Computed values

PBE0-D3(BJ)//ωB97X-D3(BJ) run on product complex of the gas-phase abstraction Ru(dmbd)(CO)3 + O → Ru(CH3C(CH2)C(CH2)CH2)(CO)3 + OH, triplet; dmbd: 2,3-dimethylbutadiene (remark: not checked against measurements) finished: enthalpy relative to the separated reactants at 298 K = -155.3 kJ/mol
r2SCAN-D4//ωB97X-D3(BJ) run on reactant complex of the gas-phase abstraction Ni(EtCp)2 + OH → Ni(cyclo[C(CH2CH2)CHCHCHCH])(EtCp) + H2O, doublet (remark: not checked against measurements) finished: enthalpy relative to the separated reactants at 298 K = -147.1 kJ/mol
ωB97M-V//ωB97X-D3(BJ) run on product complex of the vapor-phase ligand redistribution TaH2(CH3)Cl2 + AlH3 → TaH3Cl2 + AlH2(CH3), singlet (remark: not checked against measurements) finished: enthalpy relative to the separated reactants at 298 K = -160.8 kJ/mol
r2SCAN-D4//ωB97X-D3(BJ) run on reactant complex of the gas-phase protolysis MoOCl3 + (CH3)3CNH2 → MoO((CH3)3CNH)Cl2 + HCl, doublet (remark: not checked against measurements) finished: enthalpy relative to the separated reactants at 298 K = -139.5 kJ/mol
PW6B95-D3(BJ)//ωB97X-D3(BJ) run on reactant complex of the gas-phase oxidative addition Ru(CH3)Cp(CO) + CH3CH2I → Ru(C2H5)(CH3)CpI(CO), singlet (remark: not checked against measurements) finished: enthalpy relative to the separated reactants at 298 K = -88.7 kJ/mol
ωB97M-V//ωB97X-D3(BJ) run on the reactant complex of the gas-phase abstraction RuF5 + GeH3 → RuF4 + GeH3F, quintet (remark: not checked against measurements) finished: enthalpy relative to the separated reactants at 298 K = -73.2 kJ/mol
ωB97M-V//ωB97X-D3(BJ) run on product complex of the vapor-phase ligand redistribution Ni(CH2CHCH2)2 + GeH4 → NiH(CH2CHCH2) + GeH3CH2CHCH2, singlet (remark: not checked against measurements) finished: enthalpy relative to the separated reactants at 298 K = 5.2 kJ/mol
PW6B95-D3(BJ)//ωB97X-D3(BJ) run on the product complex of the gas-phase protolysis TaH3Cp2 + PH3 → TaH3(PH2)Cp + CpH, singlet (remark: not checked against measurements) finished: enthalpy relative to the separated reactants at 298 K = 158.4 kJ/mol
r2SCAN-D4//ωB97X-D3(BJ) run on the reactant complex of the gas-phase protolysis Hf(NH2)I3 + NH3 → Hf(NH2)2I2 + HI, singlet (remark: not checked against measurements) finished: enthalpy relative to the separated reactants at 298 K = -86.0 kJ/mol
ωB97M-V//ωB97X-D3(BJ) run on the reactant complex of the gas-phase protolysis In(CH3O)F2 + CH3OH → In(CH3O)2F + HF, singlet (remark: not checked against measurements) finished: enthalpy relative to the separated reactants at 298 K = -97.3 kJ/mol
PW6B95-D3(BJ)//ωB97X-D3(BJ) run on encounter complex in the gas-phase protolytic reaction of Sc(NH2)2Cl with NH3 yielding Sc(NH2)3 and HCl, singlet (remark: not checked against measurements) finished: enthalpy relative to the separated reactants at 298 K = -110.9 kJ/mol
PW6B95-D3(BJ)//ωB97X-D3(BJ) run on intermediate in the gas-phase exchange of ligands between ReF6 and AlCl3 to give ReClF5 and AlCl2F, doublet, with both the old and the new bonds (remark: not checked against measurements; strong spin-orbit coupling is left out) finished: enthalpy relative to the separated reactants at 298 K = -33.5 kJ/mol
r2SCAN-D4//ωB97X-D3(BJ) run on product complex of the vapor-phase ligand redistribution GaHF2 + SiH4 → GaH2F + SiH3F, singlet (remark: not checked against measurements) finished: enthalpy relative to the separated reactants at 298 K = -75.0 kJ/mol
PBE0-D3(BJ)//ωB97X-D3(BJ) run on intermediate of the gas-phase oxidative addition Ru(dmbd)(CO)2 + PH3 → RuH(dmbd)(PH2)(CO)2, singlet, with both the old and the new bonds; dmbd: 2,3-dimethylbutadiene (remark: not checked against measurements) finished: enthalpy relative to the separated reactants at 298 K = -78.4 kJ/mol
ωB97M-V//ωB97X-D3(BJ) run on the reactant complex of the gas-phase abstraction Cu(acac)2 + O → Cu(CH3C(O)CHC(CH2)O)(acac) + OH, quartet; acac: acetylacetonate (remark: not checked against measurements) finished: enthalpy relative to the separated reactants at 298 K = -9.6 kJ/mol
PBE0-D3(BJ)//ωB97X-D3(BJ) run on product-complex minimum on the gas-phase potential energy surface for the protolysis RhF5I + HI → RhF4I2 + HF, doublet (remark: not checked against measurements; spin-contaminated; a ground state's spin is unsure) finished: enthalpy relative to the separated reactants at 298 K = -217.2 kJ/mol